r²SCAN+rVV10 gives CF4 adsorbed on chlorinated monoclinic HfO2(-111), with 2.3 terminal Cl and 6.9 bridging Cl per nm² (coverage 0.76 per nm², intact) an E_def(surface) of 0.00 eV, an energy cost of distorting the adsorbate from its free geometry to its adsorbed geometry of 0.00 eV, an interaction energy between the distorted adsorbate and distorted surface of -0.21 eV, a ΔEc,nl on adsorption (nonlocal dispersion term) of -0.16 eV, a ΔZPE_ads of 0.01 eV and a maximum adsorbate vibrational wavenumber (harmonic approximation) of 1249 cm⁻¹.